Computed values

Crystal; System; Method; Remark; Result
ligand-exchange pathway from AlHCl₂ + BH₃ to AlH₂Cl + BH₂Cl in the gas phase; -; collision-limit rate theory on PBE0-D3(BJ)//ωB97X-D3(BJ); "not checked against measurements; no saddle was found, and the real rate may be far lower; the pair may be trapped as a complex"; "log10 of an upper bound on the rate constant in cm³ molecule⁻¹ s⁻¹ (100 °C, high-pressure limit) -16.4; log10 of an upper bound on the rate constant in cm³ molecule⁻¹ s⁻¹ (200 °C, high-pressure limit) -14.7; log10 of an upper bound on the rate constant in cm³ molecule⁻¹ s⁻¹ (300 °C, high-pressure limit) -13.7; log10 of an upper bound on the rate constant in cm³ molecule⁻¹ s⁻¹ (400 °C, high-pressure limit) -12.9"
homogeneous gas-phase protolytic reaction between TiH₃I and H₂ producing TiH₄ and HI; -; collision-limit rate theory on PBE0-D3(BJ)//ωB97X-D3(BJ); "the same calculation in ωB97M-V missed its lab check on rates; no saddle was found, and the real rate may be far lower"; "log10 of an upper bound on the rate constant in cm³ molecule⁻¹ s⁻¹ (100 °C, high-pressure limit) -35.2; log10 of an upper bound on the rate constant in cm³ molecule⁻¹ s⁻¹ (200 °C, high-pressure limit) -29.6; log10 of an upper bound on the rate constant in cm³ molecule⁻¹ s⁻¹ (300 °C, high-pressure limit) -26.0; log10 of an upper bound on the rate constant in cm³ molecule⁻¹ s⁻¹ (400 °C, high-pressure limit) -23.5"
the gas-phase protolysis ScHCl2 + H2 → ScH2Cl + HCl; -; collision-limit rate theory on CCSD(T)//ωB97X-D3(BJ); "the same calculation in ωB97M-V missed its lab check on rates; no saddle was found, and the real rate may be far lower"; "log10 of an upper bound on the rate constant in cm³ molecule⁻¹ s⁻¹ (100 °C, high-pressure limit) -38.9; log10 of an upper bound on the rate constant in cm³ molecule⁻¹ s⁻¹ (200 °C, high-pressure limit) -32.4; log10 of an upper bound on the rate constant in cm³ molecule⁻¹ s⁻¹ (300 °C, high-pressure limit) -28.1; log10 of an upper bound on the rate constant in cm³ molecule⁻¹ s⁻¹ (400 °C, high-pressure limit) -25.1"
homogeneous gas-phase protolytic reaction between ScBrF₂ and HF producing ScF₃ and HBr; -; collision-limit rate theory on ωB97M-V//ωB97X-D3(BJ); "this method missed its lab check on rates; no saddle was found, and the real rate may be far lower"; "log10 of an upper bound on the rate constant in cm³ molecule⁻¹ s⁻¹ (100 °C, high-pressure limit) -9.3; log10 of an upper bound on the rate constant in cm³ molecule⁻¹ s⁻¹ (200 °C, high-pressure limit) -9.3; log10 of an upper bound on the rate constant in cm³ molecule⁻¹ s⁻¹ (300 °C, high-pressure limit) -9.2; log10 of an upper bound on the rate constant in cm³ molecule⁻¹ s⁻¹ (400 °C, high-pressure limit) -9.2"
the gas-phase protolysis NbH3Cl2 + H2 → NbH4Cl + HCl; -; collision-limit rate theory on PW6B95-D3(BJ)//ωB97X-D3(BJ); "the same calculation in ωB97M-V missed its lab check on rates; no saddle was found, and the real rate may be far lower"; "log10 of an upper bound on the rate constant in cm³ molecule⁻¹ s⁻¹ (100 °C, high-pressure limit) -36.0; log10 of an upper bound on the rate constant in cm³ molecule⁻¹ s⁻¹ (200 °C, high-pressure limit) -29.9; log10 of an upper bound on the rate constant in cm³ molecule⁻¹ s⁻¹ (300 °C, high-pressure limit) -26.0; log10 of an upper bound on the rate constant in cm³ molecule⁻¹ s⁻¹ (400 °C, high-pressure limit) -23.3"
the gas-phase ligand exchange WOF4 + AlI3 → WOF3I + AlFI2; -; collision-limit rate theory on ωB97M-V//ωB97X-D3(BJ); "not checked against measurements; no saddle was found, and the real rate may be far lower"; "log10 of an upper bound on the rate constant in cm³ molecule⁻¹ s⁻¹ (100 °C, high-pressure limit) -10.0; log10 of an upper bound on the rate constant in cm³ molecule⁻¹ s⁻¹ (200 °C, high-pressure limit) -9.8; log10 of an upper bound on the rate constant in cm³ molecule⁻¹ s⁻¹ (300 °C, high-pressure limit) -9.8; log10 of an upper bound on the rate constant in cm³ molecule⁻¹ s⁻¹ (400 °C, high-pressure limit) -9.7"
homogeneous gas-phase protolytic reaction between Nb(NH₂)₂F₃ and NH₃ producing Nb(NH₂)₃F₂ and HF; -; collision-limit rate theory on r2SCAN-D4//ωB97X-D3(BJ); "the same calculation in ωB97M-V missed its lab check on rates; no saddle was found, and the real rate may be far lower; a second search found a slower path, over a saddle"; "log10 of an upper bound on the rate constant in cm³ molecule⁻¹ s⁻¹ (100 °C, high-pressure limit) -22.7; log10 of an upper bound on the rate constant in cm³ molecule⁻¹ s⁻¹ (200 °C, high-pressure limit) -19.9; log10 of an upper bound on the rate constant in cm³ molecule⁻¹ s⁻¹ (300 °C, high-pressure limit) -18.0; log10 of an upper bound on the rate constant in cm³ molecule⁻¹ s⁻¹ (400 °C, high-pressure limit) -16.7"
the gas-phase abstraction ScCp2Cl + GeH3 → ScCp2 + GeH3Cl; -; collision-limit rate theory on PW6B95-D3(BJ)//ωB97X-D3(BJ); "not checked against measurements; no saddle was found, and the real rate may be far lower"; "log10 of an upper bound on the rate constant in cm³ molecule⁻¹ s⁻¹ (100 °C, high-pressure limit) -20.0; log10 of an upper bound on the rate constant in cm³ molecule⁻¹ s⁻¹ (200 °C, high-pressure limit) -17.8; log10 of an upper bound on the rate constant in cm³ molecule⁻¹ s⁻¹ (300 °C, high-pressure limit) -16.3; log10 of an upper bound on the rate constant in cm³ molecule⁻¹ s⁻¹ (400 °C, high-pressure limit) -15.3"
homogeneous gas-phase protolytic reaction between Mo(OH)₃Cl and H₂O producing Mo(OH)₄ and HCl; -; collision-limit rate theory on CCSD(T)//ωB97X-D3(BJ); "the same calculation in ωB97M-V missed its lab check on rates; no saddle was found, and the real rate may be far lower"; "log10 of an upper bound on the rate constant in cm³ molecule⁻¹ s⁻¹ (100 °C, high-pressure limit) -18.9; log10 of an upper bound on the rate constant in cm³ molecule⁻¹ s⁻¹ (200 °C, high-pressure limit) -16.7; log10 of an upper bound on the rate constant in cm³ molecule⁻¹ s⁻¹ (300 °C, high-pressure limit) -15.3; log10 of an upper bound on the rate constant in cm³ molecule⁻¹ s⁻¹ (400 °C, high-pressure limit) -14.2"
gas-phase oxidative addition TaHCp2 + SiH4 → TaH2(SiH3)Cp2; -; collision theory for hard spheres 5 Å across; "not checked against measurements; no saddle was found, and the real rate may be far lower; needs a change of spin, so may be far slower; another path, which needs no crossing of spins, may set the rate; may be far slower at low pressure"; "log10 of an upper bound on the rate constant in cm³ molecule⁻¹ s⁻¹ (100 °C, singlet path, high-pressure limit) -9.4; log10 of an upper bound on the rate constant in cm³ molecule⁻¹ s⁻¹ (200 °C, singlet path, high-pressure limit) -9.3; log10 of an upper bound on the rate constant in cm³ molecule⁻¹ s⁻¹ (300 °C, singlet path, high-pressure limit) -9.3; log10 of an upper bound on the rate constant in cm³ molecule⁻¹ s⁻¹ (400 °C, singlet path, high-pressure limit) -9.3"
the gas-phase ligand exchange MoCl5 + Al(C2H5)3 → Mo(C2H5)Cl4 + Al(C2H5)2Cl; -; collision theory for hard spheres 5 Å across; "not checked against measurements; no saddle was found, and the real rate may be far lower; one step's saddle wasn't found in DFT"; "log10 of an upper bound on the rate constant in cm³ molecule⁻¹ s⁻¹ (100 °C, high-pressure limit) -9.6; log10 of an upper bound on the rate constant in cm³ molecule⁻¹ s⁻¹ (200 °C, high-pressure limit) -9.6; log10 of an upper bound on the rate constant in cm³ molecule⁻¹ s⁻¹ (300 °C, high-pressure limit) -9.5; log10 of an upper bound on the rate constant in cm³ molecule⁻¹ s⁻¹ (400 °C, high-pressure limit) -9.5"
ligand-exchange pathway from ScH₂Br + BH₃ to ScH₃ + BH₂Br in the gas phase; -; collision-limit rate theory on PBE0-D3(BJ)//ωB97X-D3(BJ); "not checked against measurements; no saddle was found, and the real rate may be far lower; the pair may be trapped as a complex"; "log10 of an upper bound on the rate constant in cm³ molecule⁻¹ s⁻¹ (100 °C, high-pressure limit) -29.1; log10 of an upper bound on the rate constant in cm³ molecule⁻¹ s⁻¹ (200 °C, high-pressure limit) -24.9; log10 of an upper bound on the rate constant in cm³ molecule⁻¹ s⁻¹ (300 °C, high-pressure limit) -22.2; log10 of an upper bound on the rate constant in cm³ molecule⁻¹ s⁻¹ (400 °C, high-pressure limit) -20.2"
gas-phase reaction CuI + CH₃CH(CH₃)OH → Cu(CH₃CH(CH₃)O) + HI; -; collision-limit rate theory on r2SCAN-D4//ωB97X-D3(BJ); "the same calculation in ωB97M-V missed its lab check on rates; no saddle was found, and the real rate may be far lower; the pair may be trapped as a complex"; "log10 of an upper bound on the rate constant in cm³ molecule⁻¹ s⁻¹ (100 °C, high-pressure limit) -30.6; log10 of an upper bound on the rate constant in cm³ molecule⁻¹ s⁻¹ (200 °C, high-pressure limit) -26.3; log10 of an upper bound on the rate constant in cm³ molecule⁻¹ s⁻¹ (300 °C, high-pressure limit) -23.5; log10 of an upper bound on the rate constant in cm³ molecule⁻¹ s⁻¹ (400 °C, high-pressure limit) -21.5"
the gas-phase ligand exchange Hf(N(CH3)2)3Cp + Zn(C2H5)2 → Hf(N(CH3)2)2(C2H5)Cp + Zn(N(CH3)2)(C2H5); -; collision-limit rate theory on ωB97M-V//ωB97X-D3(BJ); "not checked against measurements; no saddle was found, and the real rate may be far lower; one step's saddle wasn't found in DFT"; "log10 of an upper bound on the rate constant in cm³ molecule⁻¹ s⁻¹ (100 °C, high-pressure limit) -18.4; log10 of an upper bound on the rate constant in cm³ molecule⁻¹ s⁻¹ (200 °C, high-pressure limit) -16.4; log10 of an upper bound on the rate constant in cm³ molecule⁻¹ s⁻¹ (300 °C, high-pressure limit) -15.1; log10 of an upper bound on the rate constant in cm³ molecule⁻¹ s⁻¹ (400 °C, high-pressure limit) -14.2"
homogeneous gas-phase protolytic reaction between Sc(CH₃O)₂Cl and CH₃OH producing Sc(CH₃O)₃ and HCl; -; collision-limit rate theory on ωB97M-V//ωB97X-D3(BJ); "this method missed its lab check on rates; no saddle was found, and the real rate may be far lower"; "log10 of an upper bound on the rate constant in cm³ molecule⁻¹ s⁻¹ (100 °C, high-pressure limit) -16.3; log10 of an upper bound on the rate constant in cm³ molecule⁻¹ s⁻¹ (200 °C, high-pressure limit) -15.0; log10 of an upper bound on the rate constant in cm³ molecule⁻¹ s⁻¹ (300 °C, high-pressure limit) -14.1; log10 of an upper bound on the rate constant in cm³ molecule⁻¹ s⁻¹ (400 °C, high-pressure limit) -13.5"
homogeneous gas-phase protolytic reaction between TiHCl₃ and H₂ producing TiH₂Cl₂ and HCl; -; collision-limit rate theory on ωB97M-V//ωB97X-D3(BJ); "this method missed its lab check on rates; no saddle was found, and the real rate may be far lower"; "log10 of an upper bound on the rate constant in cm³ molecule⁻¹ s⁻¹ (100 °C, high-pressure limit) -32.4; log10 of an upper bound on the rate constant in cm³ molecule⁻¹ s⁻¹ (200 °C, high-pressure limit) -27.2; log10 of an upper bound on the rate constant in cm³ molecule⁻¹ s⁻¹ (300 °C, high-pressure limit) -23.7; log10 of an upper bound on the rate constant in cm³ molecule⁻¹ s⁻¹ (400 °C, high-pressure limit) -21.3"
gas-phase NiCl₂ + CH₃CH(CH₃)OH ⟶ Ni(CH₃CH(CH₃)O)Cl + HCl; -; collision-limit rate theory on ωB97M-V//ωB97X-D3(BJ); "this method missed its lab check on rates; no saddle was found, and the real rate may be far lower"; "log10 of an upper bound on the rate constant in cm³ molecule⁻¹ s⁻¹ (100 °C, high-pressure limit) -16.8; log10 of an upper bound on the rate constant in cm³ molecule⁻¹ s⁻¹ (200 °C, high-pressure limit) -15.2; log10 of an upper bound on the rate constant in cm³ molecule⁻¹ s⁻¹ (300 °C, high-pressure limit) -14.2; log10 of an upper bound on the rate constant in cm³ molecule⁻¹ s⁻¹ (400 °C, high-pressure limit) -13.4"
homogeneous gas-phase protolytic reaction between Al(CH₃O)Cl₂ and CH₃OH producing Al(CH₃O)₂Cl and HCl; -; collision-limit rate theory on ωB97M-V//ωB97X-D3(BJ); "this method missed its lab check on rates; no saddle was found, and the real rate may be far lower; the pair may be trapped as a complex"; "log10 of an upper bound on the rate constant in cm³ molecule⁻¹ s⁻¹ (100 °C, high-pressure limit) -13.4; log10 of an upper bound on the rate constant in cm³ molecule⁻¹ s⁻¹ (200 °C, high-pressure limit) -12.8; log10 of an upper bound on the rate constant in cm³ molecule⁻¹ s⁻¹ (300 °C, high-pressure limit) -12.4; log10 of an upper bound on the rate constant in cm³ molecule⁻¹ s⁻¹ (400 °C, high-pressure limit) -12.1"
homogeneous gas-phase protolytic reaction between TaH₃Cl₂ and H₂ producing TaH₄Cl and HCl; -; collision-limit rate theory on PBE0-D3(BJ)//ωB97X-D3(BJ); "the same calculation in ωB97M-V missed its lab check on rates; no saddle was found, and the real rate may be far lower"; "log10 of an upper bound on the rate constant in cm³ molecule⁻¹ s⁻¹ (100 °C, high-pressure limit) -35.4; log10 of an upper bound on the rate constant in cm³ molecule⁻¹ s⁻¹ (200 °C, high-pressure limit) -29.5; log10 of an upper bound on the rate constant in cm³ molecule⁻¹ s⁻¹ (300 °C, high-pressure limit) -25.7; log10 of an upper bound on the rate constant in cm³ molecule⁻¹ s⁻¹ (400 °C, high-pressure limit) -23.0"
homogeneous gas-phase protolytic reaction between TaF₅ and CH₃SH producing Ta(CH₃S)F₄ and HF; -; collision-limit rate theory on ωB97M-V//ωB97X-D3(BJ); "this method missed its lab check on rates; no saddle was found, and the real rate may be far lower"; "log10 of an upper bound on the rate constant in cm³ molecule⁻¹ s⁻¹ (100 °C, high-pressure limit) -19.3; log10 of an upper bound on the rate constant in cm³ molecule⁻¹ s⁻¹ (200 °C, high-pressure limit) -17.3; log10 of an upper bound on the rate constant in cm³ molecule⁻¹ s⁻¹ (300 °C, high-pressure limit) -16.0; log10 of an upper bound on the rate constant in cm³ molecule⁻¹ s⁻¹ (400 °C, high-pressure limit) -15.0"
gas-phase CoCl₂ + CH₃CH(CH₃)OH ⟶ Co(CH₃CH(CH₃)O)Cl + HCl; -; collision-limit rate theory on r2SCAN-D4//ωB97X-D3(BJ); "the same calculation in ωB97M-V missed its lab check on rates; no saddle was found, and the real rate may be far lower"; "log10 of an upper bound on the rate constant in cm³ molecule⁻¹ s⁻¹ (100 °C, high-pressure limit) -15.9; log10 of an upper bound on the rate constant in cm³ molecule⁻¹ s⁻¹ (200 °C, high-pressure limit) -14.5; log10 of an upper bound on the rate constant in cm³ molecule⁻¹ s⁻¹ (300 °C, high-pressure limit) -13.7; log10 of an upper bound on the rate constant in cm³ molecule⁻¹ s⁻¹ (400 °C, high-pressure limit) -13.1"
insertion reaction Ga(CH₃)₃ + GeH₂ → Ga(GeH₂CH₃)(CH₃)₂ in the gas phase; -; collision theory for hard spheres 5 Å across; "not checked against measurements; no saddle was found, and the real rate may be far lower; may be far slower at low pressure"; "log10 of an upper bound on the rate constant in cm³ molecule⁻¹ s⁻¹ (100 °C, high-pressure limit) -9.5; log10 of an upper bound on the rate constant in cm³ molecule⁻¹ s⁻¹ (200 °C, high-pressure limit) -9.4; log10 of an upper bound on the rate constant in cm³ molecule⁻¹ s⁻¹ (300 °C, high-pressure limit) -9.4; log10 of an upper bound on the rate constant in cm³ molecule⁻¹ s⁻¹ (400 °C, high-pressure limit) -9.4"
the gas-phase protolysis ScBr3 + HN(CH3)2 → Sc(N(CH3)2)Br2 + HBr; -; collision-limit rate theory on r2SCAN-D4//ωB97X-D3(BJ); "the same calculation in ωB97M-V missed its lab check on rates; no saddle was found, and the real rate may be far lower; the pair may be trapped as a complex"; "log10 of an upper bound on the rate constant in cm³ molecule⁻¹ s⁻¹ (100 °C, high-pressure limit) -21.0; log10 of an upper bound on the rate constant in cm³ molecule⁻¹ s⁻¹ (200 °C, high-pressure limit) -18.7; log10 of an upper bound on the rate constant in cm³ molecule⁻¹ s⁻¹ (300 °C, high-pressure limit) -17.2; log10 of an upper bound on the rate constant in cm³ molecule⁻¹ s⁻¹ (400 °C, high-pressure limit) -16.1"
homogeneous gas-phase protolytic reaction between ScBr₃ and PH₃ producing Sc(PH₂)Br₂ and HBr; -; collision-limit rate theory on PBE0-D3(BJ)//ωB97X-D3(BJ); "the same calculation in ωB97M-V missed its lab check on rates; no saddle was found, and the real rate may be far lower"; "log10 of an upper bound on the rate constant in cm³ molecule⁻¹ s⁻¹ (100 °C, high-pressure limit) -29.6; log10 of an upper bound on the rate constant in cm³ molecule⁻¹ s⁻¹ (200 °C, high-pressure limit) -25.0; log10 of an upper bound on the rate constant in cm³ molecule⁻¹ s⁻¹ (300 °C, high-pressure limit) -22.0; log10 of an upper bound on the rate constant in cm³ molecule⁻¹ s⁻¹ (400 °C, high-pressure limit) -19.9"
gas-phase oxidative addition Rh(MeCp) + HBr → RhH(MeCp)Br; -; collision theory for hard spheres 5 Å across; "not checked against measurements; no saddle was found, and the real rate may be far lower; needs a change of spin, so may be far slower; may be far slower at low pressure"; "log10 of an upper bound on the rate constant in cm³ molecule⁻¹ s⁻¹ (100 °C, singlet path, high-pressure limit) -9.5; log10 of an upper bound on the rate constant in cm³ molecule⁻¹ s⁻¹ (200 °C, singlet path, high-pressure limit) -9.5; log10 of an upper bound on the rate constant in cm³ molecule⁻¹ s⁻¹ (300 °C, singlet path, high-pressure limit) -9.4; log10 of an upper bound on the rate constant in cm³ molecule⁻¹ s⁻¹ (400 °C, singlet path, high-pressure limit) -9.4"
gas-phase insertion Co(tmeda)Cl2 + SiF2 → Co(SiClF2)(tmeda)Cl; tmeda: tetramethylethylenediamine; collision theory for hard spheres 5 Å across; "not checked against measurements; no saddle was found, and the real rate may be far lower; may be far slower at low pressure"; "log10 of an upper bound on the rate constant in cm³ molecule⁻¹ s⁻¹ (100 °C, high-pressure limit) -9.5; log10 of an upper bound on the rate constant in cm³ molecule⁻¹ s⁻¹ (200 °C, high-pressure limit) -9.5; log10 of an upper bound on the rate constant in cm³ molecule⁻¹ s⁻¹ (300 °C, high-pressure limit) -9.4; log10 of an upper bound on the rate constant in cm³ molecule⁻¹ s⁻¹ (400 °C, high-pressure limit) -9.4"
homogeneous gas-phase protolytic reaction between Mo(NH₂)₂Cl₂ and NH₃ producing Mo(NH₂)₃Cl and HCl; -; collision-limit rate theory on r2SCAN-D4//ωB97X-D3(BJ); "the same calculation in ωB97M-V missed its lab check on rates; no saddle was found, and the real rate may be far lower; the pair may be trapped as a complex"; "log10 of an upper bound on the rate constant in cm³ molecule⁻¹ s⁻¹ (100 °C, high-pressure limit) -20.5; log10 of an upper bound on the rate constant in cm³ molecule⁻¹ s⁻¹ (200 °C, high-pressure limit) -18.1; log10 of an upper bound on the rate constant in cm³ molecule⁻¹ s⁻¹ (300 °C, high-pressure limit) -16.5; log10 of an upper bound on the rate constant in cm³ molecule⁻¹ s⁻¹ (400 °C, high-pressure limit) -15.4"
ligand-exchange pathway from RhCl(CO)₂ + Ga(CH₃)₃ to Rh(CH₃)(CO)₂ + Ga(CH₃)₂Cl in the gas phase; -; collision-limit rate theory on PBE0-D3(BJ)//ωB97X-D3(BJ); "not checked against measurements; no saddle was found, and the real rate may be far lower; the pair may be trapped as a complex"; "log10 of an upper bound on the rate constant in cm³ molecule⁻¹ s⁻¹ (100 °C, high-pressure limit) -9.6; log10 of an upper bound on the rate constant in cm³ molecule⁻¹ s⁻¹ (200 °C, high-pressure limit) -9.5; log10 of an upper bound on the rate constant in cm³ molecule⁻¹ s⁻¹ (300 °C, high-pressure limit) -9.5; log10 of an upper bound on the rate constant in cm³ molecule⁻¹ s⁻¹ (400 °C, high-pressure limit) -9.5"
the gas-phase protolysis CoCl2 + HN(CH3)2 → Co(N(CH3)2)Cl + HCl; -; collision-limit rate theory on ωB97M-V//ωB97X-D3(BJ); "this method missed its lab check on rates; no saddle was found, and the real rate may be far lower; the pair may be trapped as a complex"; "log10 of an upper bound on the rate constant in cm³ molecule⁻¹ s⁻¹ (100 °C, high-pressure limit) -21.3; log10 of an upper bound on the rate constant in cm³ molecule⁻¹ s⁻¹ (200 °C, high-pressure limit) -18.7; log10 of an upper bound on the rate constant in cm³ molecule⁻¹ s⁻¹ (300 °C, high-pressure limit) -16.9; log10 of an upper bound on the rate constant in cm³ molecule⁻¹ s⁻¹ (400 °C, high-pressure limit) -15.7"
homogeneous gas-phase protolytic reaction between Al(NH₂)₂Cl and NH₃ producing Al(NH₂)₃ and HCl; -; collision-limit rate theory on CCSD(T)//ωB97X-D3(BJ); "the same calculation in ωB97M-V missed its lab check on rates; no saddle was found, and the real rate may be far lower"; "log10 of an upper bound on the rate constant in cm³ molecule⁻¹ s⁻¹ (100 °C, high-pressure limit) -20.6; log10 of an upper bound on the rate constant in cm³ molecule⁻¹ s⁻¹ (200 °C, high-pressure limit) -18.2; log10 of an upper bound on the rate constant in cm³ molecule⁻¹ s⁻¹ (300 °C, high-pressure limit) -16.6; log10 of an upper bound on the rate constant in cm³ molecule⁻¹ s⁻¹ (400 °C, high-pressure limit) -15.5"
the gas-phase ligand exchange Al(CH3CH(CH3)O)(CH3)2 + In(CH3)3 → Al(CH3)3 + In(CH3CH(CH3)O)(CH3)2; -; collision-limit rate theory on CCSD(T)//ωB97X-D3(BJ); "not checked against measurements; no saddle was found, and the real rate may be far lower"; "log10 of an upper bound on the rate constant in cm³ molecule⁻¹ s⁻¹ (100 °C, high-pressure limit) -20.6; log10 of an upper bound on the rate constant in cm³ molecule⁻¹ s⁻¹ (200 °C, high-pressure limit) -18.4; log10 of an upper bound on the rate constant in cm³ molecule⁻¹ s⁻¹ (300 °C, high-pressure limit) -17.0; log10 of an upper bound on the rate constant in cm³ molecule⁻¹ s⁻¹ (400 °C, high-pressure limit) -15.9"